Calculated properties

* amorphous Ta3N5 network, reaction Ta-N + H2 → Ta-H + H-N of one molecule with one Ta-N bond, single site chosen for a low-energy TS and product: bond length 2.2 Å, Ta under attack bound to 6 N, departing N bound to 3 Ta with angles of 94° and 172° to that bond: r2SCAN+rVV10 (remark: this method missed its lab check on reaction energies; a learned potential made the glass; other bonds change too; the search is unsure in glasses with a metal; the attacked bond doesn't fully break) Gibbs free energy of reaction at 25 °C with each gas at 1 bar 0.20 eV, Gibbs free energy of reaction at 400 °C with each gas at 1 bar 0.72 eV, Gibbs free energy of reaction at 900 °C with each gas at 1 bar 1.42 eV
* borophosphosilicate glass (BPSG) with 3 B and 2 P atoms per 14 Si atoms (Si28B6P4O75 cell), reaction B-O + HBr → B-Br + H-O of one molecule with one B-O bond, one typical scissile bond of 1.35 Å, first coordination shell of the attacked B: 3 O, of the leaving O: 1 B and 1 Si subtending 142°: r2SCAN+rVV10 (remark: this method missed its lab check on reaction energies; the glass is a bond-switching model) Gibbs free energy of reaction at 25 °C with each gas at 1 bar 1.39 eV, Gibbs free energy of reaction at 400 °C with each gas at 1 bar 1.98 eV, Gibbs free energy of reaction at 900 °C with each gas at 1 bar 2.72 eV